According to DFT (PBE), a sheet of SnCuO2 (remark: doubtful) has an electronic DOS in a window of about ±0.2 eV centered on the Fermi energy of 0.276 states/eV per atom.
At the r2SCAN meta-GGA level, Ge7Sn3 in No. 44 (remark: doubtful) shows an electronic DOS in a window of about ±0.2 eV centered on the Fermi energy of 0.018 states/eV per atom.
At the DFT-LDA level, Nb2Ru3Co3 in No. 115 shows an electronic DOS in a window of about ±0.2 eV centered on the Fermi energy of 1.074 states/eV per atom.
According to DFT (PBEsol), TiCd in No. 166 has an electronic DOS in a window of about ±0.2 eV centered on the Fermi energy of 0.826 states/eV per atom, a mean Fermi speed of 3.027 10⁵ m/s and a relative energy E_rel (reference: P4/nmm structure) of 163.3 meV/atom.
According to DFT (PBE), TaN (tantalum nitride) in No. 187 (keeping the WN lattice) has an electronic DOS in a window of about ±0.2 eV centered on the Fermi energy of 0.031 states/eV per atom, a G_VRH of 281.6 GPa, a Hill-averaged Young's modulus of 690.3 GPa, an elastic stiffness coefficient c11 of 789.9 GPa, an elastic stiffness coefficient c12 of 271.1 GPa and an elastic stiffness coefficient c13 of 188.0 GPa. Experimentally, unstrained TaN (hexagonal) has a Young's modulus of 590 GPa.
According to DFT (PBEsol), NiAuSn6Bi2 in No. 5 ((010) biaxial strain, ε = -1.5%) has an electronic DOS in a window of about ±0.2 eV centered on the Fermi energy of 0.451 states/eV per atom and a mean in-plane stress σ_∥ (positive = tensile) of -1.821 GPa.
At the DFT (PBEsol) level, Ta2Nb3As5 in No. 12 (under 3 GPa pressure) shows an electronic DOS in a window of about ±0.2 eV centered on the Fermi energy of 0.594 states/eV per atom.
According to DFT-LDA, CoNiSi4 in No. 166 (uniaxial strain ∥ [0001]: +4.5%) has an electronic DOS in a window of about ±0.2 eV centered on the Fermi energy of 0.210 states/eV per atom.
At the DFT (PBEsol) level, ThCr2Si2-type SrPd2Sb2 in I4/mmm shows an electronic DOS in a window of about ±0.2 eV centered on the Fermi energy of 0.373 states/eV per atom.
According to DFT (PBEsol), Mn3CoGe4 in No. 146 (under 4 GPa pressure) has an electronic DOS in a window of about ±0.2 eV centered on the Fermi energy of 0.654 states/eV per atom, a DOS spin polarization near E_F of -49.88 % and a maximum local spin moment of 1.940 Bohr magnetons.
According to r2SCAN meta-GGA, FeGa2Te4 in No. 111 ((001) biaxial strain, ε = +1%) (remark: not the ground state) has an electronic DOS in a window of about ±0.2 eV centered on the Fermi energy of 0.036 states/eV per atom, a DOS spin polarization near E_F of -33.22 % and a maximum local spin moment of 3.252 Bohr magnetons.
At the DFT (PBEsol) level, Hf3Zr2N5 in No. 166 shows an electronic DOS in a window of about ±0.2 eV centered on the Fermi energy of 0.323 states/eV per atom.
At the DFT (PBE) level, Co3ZnSi5 in No. 156 shows an electronic DOS in a window of about ±0.2 eV centered on the Fermi energy of 0.481 states/eV per atom.
According to r2SCAN+D3(BJ), InGa in No. 39 has an electronic DOS in a window of about ±0.2 eV centered on the Fermi energy of 0.208 states/eV per atom.
According to DFT (PBEsol), Ti7V in No. 187 ((0001) biaxial strain, ε = +1%) has an electronic DOS in a window of about ±0.2 eV centered on the Fermi energy of 1.365 states/eV per atom, an E_strained − E_unstrained of 1.090 meV/atom and a mean in-plane stress σ_∥ (positive = tensile) of 1.575 GPa.
At the revTPSS level, double perovskite La2CrFeO6 in No. 148 (uniaxial strain ∥ [0001]: -1%) (remark: not the ground state) shows an electronic DOS in a window of about ±0.2 eV centered on the Fermi energy of 0.401 states/eV per atom, a DOS spin polarization near E_F of 10.06 % and a maximum local spin moment of 3.932 Bohr magnetons.